Computed values

When the reaction Hf(OiPr)4 → C12H27HfO4* + H* (by C-H scission; Hf(OiPr)4 = tetraisopropoxohafnium) at a full inhibitor layer of (dimethylamino)trimethylsilane (bound by SiMe3(NMe2) → SiC5H14N* + ½ H2; 1.9 per nm²) on bare Ru(0001) slab (1.57 nm² surface unit cell) is calculated with r2SCAN+rVV10 (remark: not checked against measurements; an unconfirmed saddle; the inhibitors move aside, over an unknown barrier), the energy barrier with respect to the adsorbed state is 0.84 eV.
When a full inhibitor layer of isopropanol (bound by iPrOH → C3H7O* + ½ H2) on bare Cu(111) (1.48 nm² cell, 3.4 molecules per nm²) is calculated with optB88-vdW//r2SCAN+rVV10 (remark: r2SCAN+rVV10 missed its lab check on layers' densities and losses), the average reaction energy per molecule is -0.50 eV.
We ran rev-vdW-DF2//r2SCAN+rVV10 on (cyclopentadienyl)trimethoxohafnium adsorbed on a full inhibitor layer of aniline (bound by aniline + OH* → C6H6N* + H2O; 4.2 per nm²) on amorphous HfO2 surface with an OH density of 6.7 nm⁻² (1.19 nm² surface unit cell) (remark: not checked against measurements; one patch of a glass that a learned potential made) and found that its energy change on adsorption of the intact molecule (negative if bound) is -0.58 eV.
We ran r2SCAN+rVV10 on bis(acetylacetonato)dicarbonylruthenium adsorbed on a full inhibitor layer of bis(dimethylamino)dimethylsilane (bound by SiMe2(NMe2)2 → SiC4H12N* + C2H6N*; 1.1 per nm²), less one molecule per cell, on bare TiN(100) (1.78 nm² cell) (remark: not checked against measurements) and found that its energy change on adsorption of the intact molecule (negative if bound) is -4.27 eV.
When the reaction O-H* + Ru(tmm)(CO)3 → O-Ru(CO)3(tmm·H)* (Ru(tmm)(CO)3 = tricarbonyl(trimethylenemethane)ruthenium) at a full inhibitor layer of benzoic acid (bound by PhCOOH + OH* → C7H5O2* + H2O; 3.4 per nm²), less one molecule per cell, on amorphous SiO2 surface with an OH density of 4.1 nm⁻² (in-plane cell area 1.45 nm², pressure of the gas 10 Pa) is calculated with transition-state theory on optB88-vdW//r2SCAN+rVV10 (remark: not checked against measurements; one patch of a glass that a learned potential made; the slab has a lower form; with estimated vibrations), the log10 of the rate constant from the adsorbed state in s⁻¹ at 250 °C is -6.1.
We ran transition-state theory on ωB97M-V//r2SCAN+rVV10 on the reaction C8H18O3P* + H2O → OctPO3H2 + OH* at a full inhibitor layer of octylphosphonic acid (bound by OctPO3H2 + NH2* → PC8H18O3* + NH3; 4.3 per nm²) on amorphous Si3N4 with 4.3 NH2 and 4.3 NH per nm² (1.16 nm² cell, gas at 10 Pa) (remark: r2SCAN+rVV10 missed its lab check on layers' densities and losses; its edge-sharing tetrahedra may be unusually reactive; one patch of a glass that a learned potential made; the slab has a lower form) and found that its log₁₀ of the net reaction rate per surface site (s⁻¹) at 150 °C, side reactions ignored is -15.6, its log₁₀ of the net reaction rate per surface site (s⁻¹) at 250 °C, side reactions ignored is -10.5, its log₁₀ of the net reaction rate per surface site (s⁻¹) at 350 °C, side reactions ignored is -7.9 and its log₁₀ of the net reaction rate per surface site (s⁻¹) at 450 °C, side reactions ignored is -6.5.
We ran optB88-vdW//r2SCAN+rVV10 on the reaction MoCl5 → MoCl4* + Cl* at a full inhibitor layer of octylphosphonic acid (bound by OctPO3H2 → PC8H18O3* + ½ H2; 5.4 per nm²) on bare W(110) slab (1.48 nm² surface unit cell) (remark: not checked against measurements; an inhibitor lifts off the surface, over an unknown barrier; from a constrained structure, not a true saddle; includes a rearrangement of the surface; the adsorbed precursor is ionized, so this holds only at about one per cell; the inhibitors move aside, over an unknown barrier; the top may be a constrained point on the way into the layer) and found that its energy barrier with respect to the adsorbed state is 2.42 eV.
When the reaction Si(OH)(OtBu)3 → Si(OtBu)3* + OH* (Si(OH)(OtBu)3 = tris(tert-butoxy)(hydroxy)silane) at a full inhibitor layer of (dimethylamino)trimethylsilane (bound by SiMe3(NMe2) → SiC5H14N* + ½ H2; 2.0 per nm²), less one molecule per cell, on bare Mo(110) slab (1.54 nm² surface unit cell) is calculated with r2SCAN+rVV10 (remark: not checked against measurements; from a constrained structure, not a true saddle), the ΔETS (vs. separated reactants) is -0.29 eV, the energy barrier with respect to the adsorbed state is 0.97 eV and the change in transition-state energy due to the inhibitor (inhibited − uninhibited, most favorable site on each) is 1.61 eV.